r2SCAN+rVV10//rev-vdW-DF2 run on H2 adsorbed on Mo(110) already carrying 2.9 (CH3)3CN adsorbates per square nanometre, 1.75 nm² surface supercell (remark: the same calculation in rev-vdW-DF2 missed its lab check on clean surfaces; an adsorbed state may be short-lived; it may split as it lands; the clean surface's cell may differ in width) finished: adsorption energy penalty vs. the clean surface (positive = weaker binding) = 0.02 eV
r2SCAN+rVV10//rev-vdW-DF2 run on O2 adsorbed on Ru(10-15) already carrying 5.9 C2H5 adsorbates per square nanometre, 1.35 nm² surface supercell (remark: the same calculation in rev-vdW-DF2 missed its lab check on clean surfaces; it may split as it lands; an adsorbed state may be short-lived; the layer has a lower arrangement that the search missed; the search may have missed a lower arrangement of the layer) finished: adsorption energy penalty vs. the clean surface (positive = weaker binding) = 0.71 eV